Simulation summary

rev-vdW-DF2//r2SCAN+rVV10 run on bare Cu(111) slab, reaction RuO4 → RuO3* + O* at a full inhibitor layer of isopropanol (bound by iPrOH → C3H7O* + ½ H2; 3.4 per nm²), less one molecule per cell,, 1.48 nm² cell (remark: not checked against measurements; its electronic state is in doubt) finished: ΔETS (vs. separated reactants) = -2.06 eV, barrier height measured from the adsorbed state = 0.63 eV, shift of the transition-state energy by the inhibitor, inhibited less uninhibited surface, each at its best site = -0.27 eV
r2SCAN+rVV10 run on amorphous HfO₂ with 6.7×10¹⁴ OH/cm², reaction O-[C3H9Si]* + ZnEt2 → O-ZnEt* + [C3H9Si]Et (ZnEt2 = diethylzinc) at a full inhibitor layer of (dimethylamino)trimethylsilane (bound by SiMe3(NMe2) + H* → SiC3H9* + C2H7N; 2.5 per nm²), 1.19 nm² cell (remark: not checked against measurements; one patch of a glass that a learned potential made) finished: ΔETS (vs. separated reactants) = 1.52 eV, barrier height measured from the adsorbed state = 2.18 eV, energy of the adsorbed products relative to the separated reactants = -0.79 eV, ΔE_rxn (separated reactants → separated products) = -0.02 eV
rev-vdW-DF2//r2SCAN+rVV10 run on hydroxylated wurtzite ZnO(0001), with 5.6 bridging OH per nm², reaction O-H* + HfCl4 → O-HfCl3* + HCl at a full inhibitor layer of butanethiol (bound by BuSH + OH* → C4H9S* + H2O; 5.5 per nm²), less one molecule per cell,, 1.44 nm² cell (remark: not checked against measurements; from a constrained structure, not a true saddle; the polar slab has an unscreened field; the top may be a constrained point on the way into the layer) finished: ΔETS (vs. separated reactants) = 0.15 eV, shift of the transition-state energy by the inhibitor, inhibited less uninhibited surface, each at its best site = 2.55 eV
r2SCAN+rVV10 run on bare Ru(0001) slab, reaction NiCp2 → C10H9Ni* + H* (by C-H scission; NiCp2 = bis(cyclopentadienyl)nickel) at a full inhibitor layer of (dimethylamino)trimethylsilane (bound by SiMe3(NMe2) → SiC5H14N* + ½ H2; 1.9 per nm²), less one molecule per cell,, 1.57 nm² cell (remark: not checked against measurements; a higher saddle may lie on the way) finished: ΔETS (vs. separated reactants) = -2.35 eV, barrier height measured from the adsorbed state = 1.24 eV, shift of the transition-state energy by the inhibitor, inhibited less uninhibited surface, each at its best site = 1.39 eV
optB88-vdW//r2SCAN+rVV10 run on clean TiN (100) facet, reaction [C2H6N]* + Ru(cymene)(chd) → [C2H6N]Ru(cymene)* + chd (Ru(cymene)(chd) = (1,3-cyclohexadiene)(p-cymene)ruthenium) at a full inhibitor layer of bis(dimethylamino)dimethylsilane (bound by SiMe2(NMe2)2 → SiC4H12N* + C2H6N*; 1.1 per nm²), less one molecule per cell,, 1.78 nm² cell (remark: not checked against measurements; from a constrained structure, not a true saddle; its electronic state is in doubt) finished: ΔETS (vs. separated reactants) = 2.45 eV, barrier height measured from the adsorbed state = 3.94 eV
optB88-vdW//r2SCAN+rVV10 run on bare W(110) slab, reaction MoCl5 → MoCl4* + Cl* at a full inhibitor layer of phenylphosphonic acid (bound by PhPO3H2 → PC6H6O3* + ½ H2; 2.0 per nm²), less one molecule per cell,, 1.48 nm² cell (remark: not checked against measurements; from a constrained structure, not a true saddle) finished: ΔETS (vs. separated reactants) = -5.98 eV, barrier height measured from the adsorbed state = 0.07 eV, shift of the transition-state energy by the inhibitor, inhibited less uninhibited surface, each at its best site = 0.01 eV
HSE06-D3(BJ)//r2SCAN+rVV10 run on amorphous MoO3 with 4.1 OH per nm² (a model of molybdenum's native oxide), reaction O-H* + MoO2Cl2 → O-MoO2Cl* + HCl at a full inhibitor layer of pyridine (bound by pyridine → C5H4N* + H*; 2.0 per nm²), less one molecule per cell,, 1.46 nm² cell (remark: not checked against measurements; a lower path may exist; from a constrained structure, not a true saddle; one patch of a glass that a learned potential made; the constraint may raise the top) finished: ΔETS (vs. separated reactants) = 0.26 eV, shift of the transition-state energy by the inhibitor, inhibited less uninhibited surface, each at its best site = 0.01 eV
rev-vdW-DF2//r2SCAN+rVV10 run on amorphous Al₂O₃ with 7.2×10¹⁴ OH/cm², reaction GeCl4 → GeCl3* + Cl* (with one of the surface's OH pulled off it and onto the Ge, so that the unit has no bond to the surface), 1.11 nm² cell (remark: r2SCAN+rVV10 missed its lab check on barriers; a lower path may exist; one patch of a glass that a learned potential made; the saddle may be that of another motion; the slab has a lower form) finished: ΔETS (vs. separated reactants) = 0.12 eV
rev-vdW-DF2//r2SCAN+rVV10 run on amorphous SiO₂ with a methylated surface, used as a model of SiOCH, having 2.8 Si-CH₃ and 1.4 OH per square nanometer, reaction O-[C3H9Si]* + Ni(dmap)2 → O-Ni(dmap)* + [C3H9Si]dmap (Ni(dmap)2 = bis(1-dimethylamino-2-propoxo)nickel) at a full inhibitor layer of (dimethylamino)trimethylsilane (bound by SiMe3(NMe2) + H* → SiC3H9* + C2H7N; 0.7 per nm²), 1.45 nm² cell (remark: not checked against measurements; an unconfirmed saddle; one patch of a glass that a learned potential made; the slab may have a lower form) finished: ΔETS (vs. separated reactants) = 1.53 eV, barrier height measured from the adsorbed state = 2.31 eV
rev-vdW-DF2//r2SCAN+rVV10 run on bare Co(0001), reaction MoCl5 → MoCl5* (between the inhibitors) at a full inhibitor layer of butylphosphonic acid (bound by BuPO3H2 → PC4H10O3* + ½ H2; 5.4 per nm²), less one molecule per cell,, 1.47 nm² cell (remark: not checked against measurements; the inhibitors move aside, over an unknown barrier; the top may be a constrained point on the way into the layer) finished: ΔETS (vs. separated reactants) = 0.28 eV
r2SCAN+rVV10 run on amorphous Si3N4 with 4.3 F and 4.3 NH per nm², reaction N-H* + Ru(PhEt)(Et-chd) → N-Ru(Et-chd)(PhEt·H)* (Ru(PhEt)(Et-chd) = (1-ethyl-1,4-cyclohexadiene)(ethylbenzene)ruthenium), 1.16 nm² cell (remark: this method missed its lab check on barriers; a higher saddle may lie on the way; a lower path may exist; its edge-sharing tetrahedra may be unusually reactive; one patch of a glass that a learned potential made; the slab has a lower form) finished: ΔETS (vs. separated reactants) = 1.42 eV
r2SCAN+rVV10 run on disordered RuO₂ on Ru(0001) with an OH density of 3.8 nm⁻² (ruthenium native-oxide model), reaction HfCl4 → HfCl3* + Cl* at a full inhibitor layer of 3-hexyne (bound by hexyne → C6H10*; 0.6 per nm²), 1.57 nm² cell (remark: not checked against measurements; one patch of a glass that a learned potential made) finished: ΔETS (vs. separated reactants) = -2.25 eV, barrier height measured from the adsorbed state = 0.55 eV, shift of the transition-state energy by the inhibitor, inhibited less uninhibited surface, each at its best site = -0.05 eV, energy of the adsorbed products relative to the separated reactants = -2.26 eV
r2SCAN+rVV10 run on bare Mo(110), reaction MoO2Cl2 → MoO2Cl2* (between the inhibitors) at a full inhibitor layer of CF3C2H4SH (bound by CF3C2H4SH → C3H4SF3* + ½ H2; 5.9 per nm²), less one molecule per cell,, 1.54 nm² cell (remark: not checked against measurements; the reference layer relaxed to a lower form; the top may be a constrained point on the way into the layer) finished: ΔETS (vs. separated reactants) = 0.07 eV, barrier height measured from the adsorbed state = 0.53 eV
rev-vdW-DF2//r2SCAN+rVV10 run on bare Pt(111) slab, reaction HfCl4 → HfCl3* + Cl* at a full inhibitor layer of pyridine (bound by pyridine → C5H4N* + ½ H2; 4.2 per nm²), 1.67 nm² cell (remark: not checked against measurements; the inhibitors move aside, over an unknown barrier) finished: ΔETS (vs. separated reactants) = 1.36 eV, barrier height measured from the adsorbed state = 1.77 eV, shift of the transition-state energy by the inhibitor, inhibited less uninhibited surface, each at its best site = 2.56 eV, energy of the adsorbed products relative to the separated reactants = 1.36 eV
r2SCAN+rVV10 run on bare Rh(111), reaction Ru(EtCp)2 → Ru(EtCp)* + EtCp* (Ru(EtCp)2 = bis(ethylcyclopentadienyl)ruthenium) at a full inhibitor layer of aniline (bound by aniline → C6H6N* + ½ H2; 3.0 per nm²), 0.99 nm² cell (remark: not checked against measurements; an unconfirmed saddle; r2SCAN+rVV10's magnetism here may be an artefact; the inhibitors move aside, over an unknown barrier) finished: ΔETS (vs. separated reactants) = 2.88 eV, shift of the transition-state energy by the inhibitor, inhibited less uninhibited surface, each at its best site = 5.38 eV
r2SCAN+rVV10 run on hydroxylated rutile SnO2(110), with 4.7 terminal OH and 4.7 bridging OH per nm², reaction O-H* + RuCp2 → O-Ru(C5H5)* + CpH (RuCp2 = bis(cyclopentadienyl)ruthenium), 1.29 nm² cell (remark: this method missed its lab check on barriers; other bonds change too; sensitive to the slab's thickness) finished: ΔETS (vs. separated reactants) = 1.01 eV